Calculated properties

Q: What does r²SCAN+rVV10 give for Y5As4Te in Immm?
A: The bulk elastic modulus is 81 GPa.